Computed values

Q: What does vdW-DF3-opt2 give for the In_i^0 defect in Sc3Ru2In3 (P31m, #157) (24-atom cell, from the pure elements) (remark: doubtful: it includes the strain energy of another functional's geometry)?
A: The defect formation enthalpy ΔHf is 1.57 eV.

Q: What does DFT (PBEsol) give for rhombohedral lanthanum aluminate?
A: The formation energy per atom is -3.45 eV per atom.
When it is measured, the formation enthalpy is -1801.6 kJ/mol (perovskite, 298 K).

Task: estimate the MACE-MPA-0 (machine-learned potential) result for Co8Au (I4/mmm, #139).
Answer: atomic volume 11.8 Å^3/atom

Task: estimate the DFT (PBEsol) result for the (11-20) surface plane of NbMoN2 (P6_3/mmc, #194) (5.8 Å film).
Answer: surface energy σ 2.74 J/m²

Task: estimate the HSE06 hybrid DFT result for ordered MoAs0.25P1.75 (P1, #1) (remark: doubtful: it includes the strain energy of another functional's geometry).
Answer: mixing energy relative to MoP2 and MoAs2 in the Cmc21 structure -0.351 meV/atom

Task: estimate the r2SCAN meta-GGA result for a (100)-cut slab of MoRu2Ni (about 8 Å thick ({11-20} on the underlying hexagonal axes)).
Answer: electron work function 4.37 eV

Q: What does r2SCAN+SOC give for Te substituting for Bi (next to 4 Bi and 4 La) in LaGaBi2 (P6/mmm) (1 in 24)?
A: The N(E) within ~0.4 eV of EF is 0.292 states/eV per atom.

Task: estimate the r2SCAN meta-GGA result for the Na_In defect in wolframite-type indium niobate (1 in 4).
Answer: largest atomic spin magnetic moment 0.438 Bohr magnetons

Q: What does HSE06 hybrid DFT give for Hf2Ti2Ni4SiGe3 (Cm, #8)?
A: The mixing energy relative to HfTiNi2Si2 and HfTiNi2Ge2 in the R3m structure is 3.285 meV/atom.

Task: estimate the r2SCAN meta-GGA result for the Cu_Pt^0 defect in Co3PtCu4 (P2/m, #10) (32-atom cell).
Answer: average outward relaxation of the first-neighbor shell around the defect -0.035 Å and displacement d_max of the most displaced host atom 0.061 Å

Task: estimate the PBEsol+D3(BJ) result for the (1 1 0) surface plane of AgInBi (F-43m, #216) (9.6 Å film) (remark: doubtful: it includes the strain energy of another functional's geometry).
Answer: surface energy σ 0.87 J/m²

Task: estimate the r2SCAN meta-GGA result for the (1 1 0) surface plane of manganese mononitride (I4/m, #87) (5.3 Å film).
Answer: mean nearest-neighbour (NN) spacing 1.785 Å, geometric slab thickness excluding atomic radii 3.670 Å and minimum interatomic distance 1.759 Å

Task: estimate the HISS result for the (1 1 0) surface plane of Mn3FeNi2 (P4/mmm, #123) (6.0 Å film) (remark: doubtful).
Answer: electron work function 3.83 eV

Q: What does PET-OMat-S (machine-learned potential) give for the (1 1 0) surface plane of Cs2Te3 (Cmc2_1, #36) (13.7 Å film)?
A: The surface energy σ is 0.10 J/m².

Task: estimate the LDA+U result for the Zn_Ti defect in antiferrodistortive strontium titanate (1 in 8) (remark: doubtful: the moment doesn't fit the electron count, so bands are partly filled on this k-mesh).
Answer: total spin moment ms of the cell 1.074 Bohr magnetons and largest atomic spin magnetic moment 0.118 Bohr magnetons

Q: What does r2SCAN meta-GGA give for the B_i^0 defect in SrCu (Pnma, #62) (32-atom cell)?
A: The N(E) within ~0.4 eV of EF is 0.554 states/eV per atom.

Task: estimate the rev-vdW-DF2 result for BiAsSe (C2/m, #12).
Answer: calculated band-gap energy 0.00 eV

Task: estimate the DFT (PBEsol) result for the (1 0 0) surface plane of EuPdGe3 (I4mm, #107) (6.6 Å film).
Answer: spin polarisation in the vicinity of the Fermi level 56.98 % and largest atomic spin magnetic moment 6.794 Bohr magnetons

Q: What does DFT-LDA give for a 2D slab of HfTe (P4/nmm, #129) (1 layer)?
A: The formation energy per atom is -0.65 eV per atom.

Q: What does r2SCAN meta-GGA give for the Hg_Al defect (site 3 of 8) in Ti2TaMoAl8 (Pmm2, #25) (1 in 16) (remark: doubtful: it includes the strain energy of another functional's geometry)?
A: The ΔE_sub is 1.53 eV.

Q: What does r2SCAN+rVV10 give for the Fe_Sb defect (site 2 of 3) in SbTe (P-3m1, #164) (1 in 24) (remark: doubtful: the moment doesn't fit the electron count, so bands are partly filled on this k-mesh)?
A: The total spin moment ms of the cell is 3.741 Bohr magnetons and the largest atomic spin magnetic moment is 3.407 Bohr magnetons.

Task: estimate the r2SCAN+SOC result for the V_Ta^0 defect in TaMo7 (P4/mmm, #123) (32-atom cell, Ta-rich) (remark: doubtful: it includes the strain energy of another functional's geometry).
Answer: defect formation enthalpy ΔHf 4.06 eV

Q: What does r2SCAN meta-GGA give for the (10-11) surface plane of Fe2Ir3 (R-3m, #166) (9.2 Å film)?
A: The mean nearest-neighbour (NN) spacing is 2.538 Å, the geometric slab thickness excluding atomic radii is 8.430 Å and the minimum interatomic distance is 2.470 Å.

Q: What does r2SCAN+rVV10 give for the Au_Pd defect (4-fold site) in palladium silicide (P31m, #157) (1 in 18)?
A: The N(E) within ~0.4 eV of EF is 0.170 states/eV per atom.